{"formula": "CdBaAsF", "sg": "P4/nmm", "case": "+1.5% strain applied along the [001] axis", "xc": "HSE06", "computed smallest direct gap [eV]": 1.753, "hole mass (harmonic mean over directions) [m_e]": 0.413}
{"formula": "double perovskite MoZnBa2O6", "xc": "PBEsol", "computed smallest direct gap [eV]": 2.393}
{"formula": "C2H6Zn", "sg": "P21/c", "case": "at 1 GPa", "xc": "mTASK", "computed smallest direct gap [eV]": 6.621}
{"formula": "Ga3In3PAs5", "sg": "R3", "case": "uniaxial [0001] strain of +1%, laterally clamped", "xc": "HSE06", "computed smallest direct gap [eV]": 0.435}
{"formula": "Na2SrSiTe4", "sg": "I222", "xc": "PBEsol", "computed smallest direct gap [eV]": 0.986}
{"formula": "CH5NSe2", "sg": "Pc", "case": "P = 4 GPa", "xc": "HSE06+D3", "computed smallest direct gap [eV]": 1.653}
{"formula": "SrPb4Te2Se3", "sg": "Cm", "xc": "r²SCAN", "computed smallest direct gap [eV]": 1.366}
{"formula": "ordered Ba0.5Sr0.5Se0.75Te0.25", "sg": "I4/mmm", "case": "P = 6 GPa", "xc": "TM", "computed smallest direct gap [eV]": 1.555}
{"formula": "ordered In0.6Sc0.4N", "sg": "C2/m", "xc": "evGW@r2SCAN", "computed smallest direct gap [eV]": 2.762}
{"formula": "TaLi7O6", "sg": "R3", "case": "+2.25% [0001]/[11-20] shear strain", "xc": "DSH", "computed smallest direct gap [eV]": 7.997, "median energy of the optical transitions [eV]": 13.10}
{"formula": "Cd5OTe4", "sg": "I-4m2", "case": "-2.4% strain applied along the [001] axis", "xc": "PBEsol", "computed smallest direct gap [eV]": 0.513}
{"formula": "ordered In0.75Al0.25As0.5Sb0.5", "sg": "Pmm2", "xc": "HSE06", "computed smallest direct gap [eV]": 0.556}